Calculations on a (110)-oriented surface of tetragonal ordered HgS$_{0.5}$Te$_{0.5}$ in I-42d, tetragonal (4.4 Å film) with r2SCAN+SOC yield an ionization energy of 5.4 eV.

Calculations on a neutral missing Ir atom (VIr) (site 3 of 5) in orthorhombic Nb$_{5}$Ir$_{7}$ in Pmm2, orthorhombic (24-atom cell, Ir-rich) with PET-MAD-S 1.6 (machine-learned potential) yield a formation energy of 2.3 eV.